Calculated properties

## amorphous SiO2 with 4.1 OH per nm², reaction O-H* + HfCp2Me2 → O-Hf(C5H5)2Me* + CH4 (HfCp2Me2 = bis(cyclopentadienyl)dimethylhafnium) at a full inhibitor layer of trimethoxy(propyl)silane (bound by Si(nPr)(OMe)3 + H* → SiC5H13O2* + CH4O; 2.8 per nm²), 1.45 nm² cell, gas at 10 Pa
transition-state theory on ωB97M-V//r2SCAN+rVV10 results
remark: not checked against measurements; from a constrained structure, not a true saddle; one patch of a glass that a learned potential made; the slab has a lower form; with estimated vibrations
log10 of the rate constant of the reaction from the adsorbed state in s⁻¹ (250 °C): -28.2